In the lab, Be2Mo (P63/mmc) shows a = 4.43, c = 7.34 Å (C14) and a density of 6.058 g/cm³ (X-ray density).
Task: estimate the r²SCAN result for C14 Be2Mo in P63/mmc.
Answer: lattice parameter a 4.439 Å, lattice constant c 7.285 Å, mass density 6.088 g/cm^3 and mean nearest-neighbour (NN) spacing 2.331 Å

Task: estimate the r²SCAN result for La2 P2 Pd1 Pt1 in P-6m2.
Answer: E_form -1.50 eV atom⁻¹

Task: estimate the revTPSS result for Y2PdRh in P4/mmm.
Answer: density of states N(E) averaged over approximately E_F ± 0.2 eV 0.625 states/eV per atom and mean Fermi velocity ⟨v_F⟩ 5.140 10⁵ m/s

Task: estimate the SOGGA result for CdHfN2 in R-3m.
Answer: volume 14.6 Å³ per atom

Task: estimate the PBEsol result for Al3 Cu1 Fe2 in P4/mmm (uniaxial ε_[110] = +1.5%, ε_⊥ = 0).
Answer: density of states N(E) averaged over approximately E_F ± 0.2 eV 0.790 states/eV per atom, spin polarization ratio near the Fermi energy -28.23 %, maximum local spin moment 0.187 μB, strain energy 2.700 meV atom⁻¹ and uniaxial normal stress (compression negative) 4.785 GPa

Q: What does PBEsol give for Cd1 S5 Sr4 in I4/mmm?
A: The E_form is -1.84 eV atom⁻¹.

Q: What does MEAM (force field) give for Fe2 Mn1 Ni1 in R-3m?
A: The isotropic shear modulus μ (Hill approximation) is 51.48 GPa, the E_VRH is 140.0 GPa, the single-crystal elastic constant C11 is 262.5 GPa, the single-crystal elastic constant C12 is 129.2 GPa, the single-crystal elastic constant C13 is 111.1 GPa and the single-crystal elastic constant C33 is 266.0 GPa.

Task: estimate the r²SCAN result for cubic CaZrF6 in Fm-3m (+1.6% biaxial strain in the (001) plane).
Answer: static k value 5.5